DFT results

Formula; Symmetry; Theory; Mean atomic volume [Å³/atom]
CuCo4Ta; No. 216; r²SCAN; 12.1